Computed values

When zinc incorporated on the thallium sublattice (6-fold site) in Cs$_2$Tl$_3$Br$_5$ [C2/m, monoclinic] (1 in 9) is calculated with AM05, the net spin magnetisation per cell is 1 Bohr magnetons and the largest on-site spin moment is 0.268 Bohr magnetons. When titanium incorporated on the indium sublattice in ordered In$_{0.2}$Al$_{0.8}$P$_{0.4}$As$_{0.6}$ [I$\bar{4}$m2, tetragonal] (1 in 5) is calculated with DFT-PBEsol, the net spin magnetisation per cell is 1 Bohr magnetons and the largest on-site spin moment is 0.751 Bohr magnetons. When a neutral vacant nitrogen site (next to 2 Ta) in La$_2$TaN$_3$O [Immm, orthorhombic] (35-atom cell) is calculated with AM05 (remark: doubtful), the net spin magnetisation per cell is 0.006 Bohr magnetons and the largest on-site spin moment is 0.001 Bohr magnetons. When hydrogen incorporated on the oxygen sublattice (site 1 of 6) in TaNbO$_5$ [C2, monoclinic] (1 in 20) is calculated with optB88-vdW, the net spin magnetisation per cell is 0.982 Bohr magnetons and the largest on-site spin moment is 0.458 Bohr magnetons. We ran r²SCAN+D3(BJ) on nitrogen incorporated on the oxygen sublattice (site 3 of 3) in vanadium pentoxide [P2$_1$/c, monoclinic] (5% N) and found that its net spin magnetisation per cell is 1 Bohr magnetons and its largest on-site spin moment is 0.627 Bohr magnetons. We ran DFT-PBEsol on Pb substituting for Ni in ilmenite NiTiO3 [R-3] (1 in 8) (remark: not the ground state) and found that its net spin magnetisation per cell is 14 Bohr magnetons and its largest on-site spin moment is 1.521 Bohr magnetons. When a neutral vacant cesium site in CsAgZrF$_6$ [P312, trigonal] (54-atom cell) is calculated with N12, the net spin magnetisation per cell is 1 Bohr magnetons and the largest on-site spin moment is 0.125 Bohr magnetons. We ran DFT-PBEsol on nitrogen incorporated on the oxygen sublattice in SrLa$_2$RuO$_6$ [R$\bar{3}$, rhombohedral] (1 in 24) and found that its net spin magnetisation per cell is 9 Bohr magnetons and its largest on-site spin moment is 1.353 Bohr magnetons. We ran r²SCAN+D3(BJ)-ATM on W substituting for V (site 2 of 3) in Ba2V3O9 [P21] (1 in 6) and found that its net spin magnetisation per cell is 3 Bohr magnetons and its largest on-site spin moment is 1.227 Bohr magnetons. When a neutral hydrogen self-interstitial in CsH$_4$AlO$_2$F$_4$ [C2/c, monoclinic] (24-atom cell) is calculated with DFT-PBEsol, the net spin magnetisation per cell is 1 Bohr magnetons and the largest on-site spin moment is 0.707 Bohr magnetons. When chlorine incorporated on the oxygen sublattice (2-fold site) in CaP$_2$O$_4$H$_4$ [C2/c, monoclinic] (1 in 16) is calculated with r²SCAN+D3(BJ), the net spin magnetisation per cell is 1 Bohr magnetons and the largest on-site spin moment is 0.177 Bohr magnetons. We ran DFT (LDA) on indium incorporated on the manganese sublattice in TlCuMnSe$_2$ [I$\bar{4}$m2, tetragonal] (1 in 5) (remark: not the ground state) and found that its net spin magnetisation per cell is 19.01 Bohr magnetons and its largest on-site spin moment is 4.104 Bohr magnetons. When neutral argon at an interstitial site in MgNi$_2$IrO$_6$ [R3, rhombohedral] (40-atom cell) is calculated with DFT-r2SCAN (remark: doubtful), the net spin magnetisation per cell is 6 Bohr magnetons and the largest on-site spin moment is 1.329 Bohr magnetons. When chlorine incorporated on the oxygen sublattice (4-fold site) in Mg$_2$BiAsO$_6$ [Cmcm, orthorhombic] (1 in 24) is calculated with DFT-HSE06 (remark: doubtful), the net spin magnetisation per cell is 0.250 Bohr magnetons and the largest on-site spin moment is 0.051 Bohr magnetons. We ran TM on magnesium incorporated on the indium sublattice (site 1 of 2) in ZnIn$_2$GeO$_6$ [R3, rhombohedral] (1 in 8) and found that its net spin magnetisation per cell is 0.999 Bohr magnetons and its largest on-site spin moment is 0.051 Bohr magnetons. We ran SCAN+rVV10 on yttrium incorporated on the strontium sublattice in SrV$_2$O$_5$ [P2$_1$/m, monoclinic] (1 in 4) (remark: doubtful) and found that its net spin magnetisation per cell is 0.004 Bohr magnetons and its largest on-site spin moment is 1.215 Bohr magnetons. We ran DFT (LDA) on Sb substituting for S (site 2 of 10) in AgZn3InS5 [P1] (1 in 20) and found that its net spin magnetisation per cell is 0.992 Bohr magnetons and its largest on-site spin moment is 0.452 Bohr magnetons. We ran DFT-r2SCAN on indium incorporated on the tin sublattice in orthorhombic strontium stannate [Pnma, orthorhombic] (25% In) and found that its net spin magnetisation per cell is 0.974 Bohr magnetons and its largest on-site spin moment is 0.117 Bohr magnetons. We ran DFT-r2SCAN on titanium incorporated on the lanthanum sublattice (8-fold site) in monoclinic lanthanum oxyorthosilicate (1 in 8) and found that its net spin magnetisation per cell is 1 Bohr magnetons. When hydrogen incorporated on the oxygen sublattice (site 3 of 4) in monocalcium aluminate [P2$_1$/m, monoclinic] (12.5% H) is calculated with TPSS, the net spin magnetisation per cell is 1 Bohr magnetons and the largest on-site spin moment is 0.141 Bohr magnetons. We ran DFT-r2SCAN on hafnium incorporated on the lutetium sublattice in YLu$_2$TaO$_7$ [Cmcm, orthorhombic] (1 in 8) and found that its net spin magnetisation per cell is 1 Bohr magnetons and its largest on-site spin moment is 0.154 Bohr magnetons. We ran DFT-PBEsol on zinc incorporated on the gallium sublattice in BiGaO$_3$ [P2$_1$/c, monoclinic] (1 in 8) and found that its net spin magnetisation per cell is 1 Bohr magnetons and its largest on-site spin moment is 0.143 Bohr magnetons. When Sr substituting for Rb (next to 3 Bi and 6 K) in Rb2K4SbBi [P-6m2] (25% Sr) is calculated with DFT-HSE06 (remark: doubtful), the net spin magnetisation per cell is 0.500 Bohr magnetons and the largest on-site spin moment is 0.043 Bohr magnetons. When rhenium incorporated on the tantalum sublattice in wolframite-type gallium tantalate [P2/c, monoclinic] (1 in 4) is calculated with optB88-vdW, the net spin magnetisation per cell is 2.001 Bohr magnetons and the largest on-site spin moment is 1.458 Bohr magnetons.